DFT results

| crystal | symmetry | functional | interband ε2 (0.5 eV) | interband ε2 (0.75 eV) | interband ε2 (1 eV) | interband ε2 (1.25 eV) | interband ε2 (1.5 eV) | interband ε2 (2 eV) |
|---|---|---|---|---|---|---|---|---|
| Ta3Ir | Pm-3n | DFT (r2SCAN) | 95 | 61 | 54 | 38 | 36 | 36 |